DFT results

Compound & Symmetry & System & experiment & Theory & Remark & Result \\
\hline
SrSi7P10 & P1 & - & - & r2SCAN & - & net magnetization 0.00 μ_B/atom \\
AlGaLiO2N & Cmc21 & - & - & HSE06 & - & net magnetization 0.00 μ_B/atom \\
Ga2Ti5 (31-1) surface & P21/m & - & - & PBEsol & - & work function φ 3.99 eV \\
Cd3Si2I6F8 & P-3 & - & - & HSE06 & - & computed E_g 3.46 eV \\
Th2La3Ge3 & P63/mcm & - & - & r2SCAN & - & mass density 7.78 g/cm3; energy relative to the most stable decomposition products 84 meV per atom; cohesive energy (E_coh) 5.15 eV/atom; DOS at the Fermi level 0.80 per eV per atom \\
AlAuSr & P-6m2 & - & - & r2SCAN & - & formation energy per atom -0.63 eV/atom \\
Zr2Ba3S7 & C2/m & - & - & r²SCAN+rVV10 & - & bulk modulus B 51 GPa \\
magnesium orthovanadate (110) surface & P21/c & - & - & the study of adsorption in HSE06+D4 (starting from r²SCAN's structures) & - & ΔE_ads(OH) at the HSE06-D4 level 2.16 eV \\
ordered In1.25Ga0.75O3 & P63/mmc & - & - & HSE06 & - & computed direct gap E_g^dir 3.06 eV; computed band gap with SOC 2.98 eV; mass density 6.79 g/cm3; energy relative to the most stable decomposition products 30 meV per atom \\
ThYCaSb3 & Imm2 & - & - & r2SCAN & - & formation energy per atom -1.27 eV/atom \\
PdSb2P6O22 & R-3 & - & - & r²SCAN+rVV10 & - & computed E_g 0.13 eV \\
Sr2FeTiO6 & P4/mmm & - & - & r²SCAN+U & - & shear modulus 112 GPa; E-modulus 277 GPa \\
CaLa2Te4 & R-3m & element: Te & - & r²SCAN+rVV10 & - & formation energy of a surface Te vacancy 3.54 eV \\
Zn6Rh8Te (001) surface & P4/mmm & - & - & r2SCAN & on (001), next to Rh & H2 dissociated-state energy with the fragments next to each other (r2SCAN meta-GGA) -1.31 eV \\
SnHgAg2Te3S & Cm & - & - & r²SCAN+rVV10 & - & mass density 6.42 g/cm3; energy relative to the most stable decomposition products 44 meV per atom; cohesive energy (E_coh) 2.79 eV/atom \\
CoSc5S4 & I4/m & (001) surface & - & r2SCAN & on (001), N next to Co and Sc, H to Co & activation barrier E_a for NH3(ads) dissociation calculated with the r2SCAN functional 0.52 eV; r2SCAN transition-state energy for NH3 dissociation -0.47 eV \\
Cs4AsF3 & Cmcm & - & - & r²SCAN+rVV10 & - & net magnetization 0.00 μ_B/atom \\
beta-copper(I) iodide & P63mc & - & CuI (marshite, F-43m): formation enthalpy = -67.8 kJ/mol (298 K) & r²SCAN+rVV10 & - & formation energy per atom -0.17 eV/atom \\
Al11Na10KO22 & Cm & - & - & HSE06 & - & computed E_g 4.54 eV \\
LuSe & R3m & - & - & r2SCAN & - & mass density 9.37 g/cm3; energy relative to the most stable decomposition products 25 meV per atom; cohesive energy (E_coh) 5.20 eV/atom; DOS at the Fermi level 0.22 per eV per atom \\
Ba7Ru8O32 & P1 & (010) surface & - & r2SCAN & - & *H2O adsorption energy ΔE from r2SCAN -0.70 eV \\
Ni5As4S2 & P-3m1 & - & - & r2SCAN & - & bulk modulus B 73 GPa \\
ferroelectric LiNbO3 & R3c & - & density = 4.65 g/cm³ (trigonal) & r2SCAN & - & mass density 4.64 g/cm3; energy relative to the most stable decomposition products -27 meV per atom; cohesive energy (E_coh) 6.10 eV/atom \\
In2Sc2S & R-3m & - & - & r2SCAN & - & net magnetization 0.00 μ_B/atom \\
Ta3TiSi2 (201) surface & Cmmm & - & - & r2SCAN & - & work function φ 4.08 eV \\
TcTi4O10 & I41/a & - & - & r2SCAN & - & maximum local magnetic moment 1.63 μB; μ_0M 0.00 T; ferromagnetic stabilization energy relative to the lowest competing magnetic order -8 meV per magnetic atom \\
Nb3Ta4Te14 (100) surface & Ama2 & - & - & r²SCAN+rVV10 & - & work function φ 5.12 eV \\
gallium telluride & P-3m1 & - & - & r2SCAN & - & net magnetization 0.00 μ_B/atom \\
Al4Ge3SiTe4 & R-3m & - & - & r²SCAN+rVV10 & - & net magnetization 0.00 μ_B/atom \\
CuAl2O4H & Cm & - & - & r²SCAN+D4 & - & bulk modulus B 124 GPa \\
Sb8Te3 (0001) surface & R-3m & - & - & r²SCAN+D4 & - & surface energy σ 0.18 J m⁻² \\
ReW7CuSr23O48 & P1 & - & - & r²SCANh & - & computed E_g 1.74 eV \\